DFT results

r2SCAN+rVV10 with HSE06 band edges predicts that the rhombohedral MgCN₂(01-12)/cubic Ca₃BiN(100) interface has a valence band lineup (film measured from the substrate) of -3.46 eV and a conduction band lineup (film measured from the substrate) of 0.858 eV.

r2SCAN+rVV10 with HSE06 band edges gives the orthorhombic BaI₂(100)/orthorhombic MoO₃(100) interface a valence band lineup (film measured from the substrate) of 2.85 eV and a conduction band lineup (film measured from the substrate) of 3.54 eV.